Simulation summary

Calculations on CaPbO2S in P4mm with MACE-MPA-0 (machine-learned potential) yield an elastic tensor component C44 of 16.53 GPa, a ν_VRH of 0.289, a longitudinal sound speed in the polycrystalline material of 4.120 km/s, a transverse sound velocity vt of the polycrystalline aggregate of 2.243 km/s and a Debye temperature (elastic) of 276.3 K.